{"formula": "tetragonal Ca2ZnGa3Al4", "sg": "P-4m2", "xc": "PBEsol", "average DOS within approximately ±0.2 eV of the Fermi level [states/eV per atom]": 0.185}
{"formula": "ScCoFeGe2", "sg": "I-4m2", "case": "-2.25% biaxial strain in the (001) plane", "xc": "HSE06", "average DOS within approximately ±0.2 eV of the Fermi level [states/eV per atom]": 0.336, "ΔE vs. the undeformed cell [meV per atom]": 13.19, "average in-plane normal stress (+ tensile, − compressive) [GPa]": -6.477}
{"formula": "hexagonal Ti2PdN", "sg": "P63/mmc", "xc": "mBEEF", "average DOS within approximately ±0.2 eV of the Fermi level [states/eV per atom]": 0.725}
{"formula": "monoclinic CrCuTe4", "sg": "P2/m", "case": "ε_biax = +3% in the (100) plane, all other strains zero", "xc": "r²SCAN", "average DOS within approximately ±0.2 eV of the Fermi level [states/eV per atom]": 0.276, "spin polarisation of the electronic states near the Fermi level [%]": -10.86, "largest single-site spin moment (m_max) [μB]": 3.280, "ΔE vs. the undeformed cell [meV per atom]": 13.82, "average in-plane normal stress (+ tensile, − compressive) [GPa]": 2.575}